{"compound": "Al substituting for W at the coincidence interface of tetragonal WSi2(110) with Ti-terminated TiN(111)", "system": "one solute atom per 0.71 nm², matched at 4:9 surface cells, rotated by 0.2°, TiN strained by 1.2% and 0.4%", "method": "RPBE", "remark": "not checked against measurements; an idealized interface, with no sites tried inside the TiN", "solute binding energy at the most stable site relative to a substitutional site in bulk WSi2, negative if bound [eV]": -2.04}